[rVV10] monoclinic SnPb3F4Br4 (Cm, no. 8), +1.6% uniaxial strain along [010], other dimensions held: calculated band gap = 2.42 eV
[rev-vdW-DF2] triclinic TlHSe (P-1, no. 2): mean electron mass = 0.21 m_e
[DFT-LDA] Li3Lu2ScTe6 (P-31m): energy of mixing from LiLuTe2 and LiScTe2 in the P-3m1 structure = 2.689 meV/atom
[optPBE-vdW] tetragonal SrMg3La2 (P4/mmm, no. 123): density of states within about 0.2 eV of the Fermi level = 0.955 states/eV per atom, Drude plasma energy (mean over directions) = 2.623 eV, Drude plasma energy (in the basal plane) = 2.728 eV, Drude plasma energy (along c) = 2.401 eV, resistivity times mean free path, ρλ (mean over directions) = 23.15 10⁻¹⁶ Ω m², resistivity times mean free path, ρλ (in the basal plane) = 22.49 10⁻¹⁶ Ω m²
[r²SCAN] NaAgS (F-43m): mean electron mass = 0.13 m_e
[N12] monoclinic Ir4In4AlB (C2/m, no. 12) (remark: doubtful: the cell and its end members may not have kept one structure): energy of mixing from Ir2In2B and Ir2In2Al in the Immm structure = -23.09 meV/atom
[r²SCAN0] Ba3OSe2 (P-3m1), on the lattice of Ba3OS2: calculated smallest direct gap = 3.732 eV
[PET-OMat-S (machine-learned potential)] orthorhombic BaSrAlGe (Amm2, no. 38): shear modulus (Hill average) = 17.98 GPa, Young's modulus (Hill average) = 43.81 GPa, Poisson's ratio (Hill average) = 0.218, longitudinal speed of sound in a polycrystal = 3.532 km/s, transverse speed of sound in a polycrystal = 2.121 km/s, elastic Debye temperature = 216.2 K
[GGA-PBEsol] CuCdHgAs2O8 (P1): energy of formation = -1.03 eV/atom
[r²SCAN] orthorhombic ZrSi2CGe2 (Imm2, no. 44), -1.5% biaxial strain in the (100) plane: volume = 18.5 Å³/atom
[r²SCAN] GaAl3N3As (Pm), +1.6% uniaxial strain along [100]: lattice constant a = 5.454 Å, lattice constant b = 3.314 Å, lattice constant c = 5.867 Å, density = 4.190 g/cm³, mean distance to the nearest neighbour = 1.971 Å, shortest distance from N to its first shell of neighbours = 1.863 Å
[r²SCAN] hexagonal mercury telluride (HgTe) (P63/mmc, no. 194), on the lattice of PbTe: density of states within about 0.2 eV of the Fermi level = 0.593 states/eV per atom, mean Fermi velocity = 4.459 10⁵ m/s
[HSE] orthorhombic Y4As3S (Cmmm, no. 65): density of states within about 0.4 eV of the Fermi level = 0.196 states/eV per atom, highest zone-centre vibration of the computed cell = 241.0 cm⁻¹
[evGW0@PBEsol] Cu4Zn2Si2Se5S3 (P1), +6.75% shear strain between [001] and [100]: calculated band gap = 1.76 eV
[PET-MAD-S 1.6 (machine-learned potential)] orthorhombic Al6P5As (C222, no. 21), +0.8% uniaxial strain along [010]: volume = 21.0 Å³/atom
[HSE] CaZrPbO5 (P-1), +1.2% uniaxial strain along [100]: calculated band gap = 2.97 eV